Computed values

When calcium-doped TiO2 anatase (1 Ca in place of titanium and 1 vacant oxygen site in 16 formula units) (lowest-energy config. found, stress = 0, SG Pm, ideal anatase axes a ≤ b) is calculated with DFT-LDA (remark: not checked against measurements; functionals give different space groups; includes local shifts around the defects), the mean Ti polar displacement along the a axis is 0.004 Å, the mean polar off-centring of titanium along the b axis is 0.000 Å and the average polar displacement of Ti along c is 0.000 Å.
When CrB-type YSi in Cmcm (averaged over orientations, single crystal with fully diffuse surfaces) is calculated with PBEsol + a Boltzmann size-effect model (remark: not checked against measurements; its bulk resistivity comes from a calculation that missed its lab check), the thin-film resistivity at 295 K and 5 nm thickness is 72.5 μΩ cm, the thin-film resistivity at 295 K and 10 nm thickness is 55.5 μΩ cm, the thin-film resistivity at 295 K and 20 nm thickness is 46.6 μΩ cm and the thin-film resistivity at 295 K and 50 nm thickness is 41.4 μΩ cm.
We ran PW6B95-D3(BJ)//ωB97X-D3(BJ) on the gas-phase silylation reaction Al(N(CH3)2)3 + SiH4 → Al(N(CH3)2)2(SiH3) + HN(CH3)2 (remark: not checked against measurements) and found that its enthalpic barrier at 298 K from infinitely separated reactants along the singlet reaction path is 99.5 kJ mol⁻¹.
When a C atom (bonded to 3 H and C) of intact adsorbed acetic acid on Ru(0001), with a quarter layer of O in hcp hollows (2×2) (coverage 0.99 per nm²) is calculated with RPBE ΔSCF on r²SCAN+rVV10 geometries (remark: not checked against measurements; the hole is probably overscreened in this small cell), the ΔBE(C 1s) vs. C bonded to 3 H and C in AcOH(g) after adding Φ of the adsorbate-free surface is -0.70 eV.